[HSE06] Ru₂Rh (101̄1) (space group P3̄m1, trigonal), thickness t = 9.2 Å: computed VBM–CBM gap = 0.00 eV
[LDA] Be₂H₃BO₅ (space group P1, triclinic), neutral hydrogen vacancy defect (site 1 of 3), 33 atoms per supercell, pure elements as reference (remark: doubtful: it includes the strain energy of another functional's geometry): E_f = 3.81 eV